First-principles data

## the gas-phase oxidative addition Ir(CH2CHCH2)(CO)2 + HI → IrH(CH2CHCH2)I(CO)2
ωB97X-D3(BJ) results
remark: the path may end in a higher isomer of the product
I–H distance in the product (broken bond): 4.32 Å
Mayer bond index for the cleaved I-H bond in the product: 0.11
length of the newly formed Ir–I bond in the product: 2.73 Å
product Mayer bond order for the newly created Ir–I bond: 0.59
length of the newly formed Ir–H bond in the product: 1.59 Å
product Mayer bond order for the newly created Ir–H bond: 0.79